Simulation summary

formula & system & theory & remark & reaction energy from the separated reactants to the adsorbed products [eV] \\
\hline
pristine TiC(100) & reaction MoCl5 → MoCl4* + Cl*, A = 1.21 nm² per cell & rev-vdW-DF2//r2SCAN+rVV10 & not checked against measurements & -4.28 \\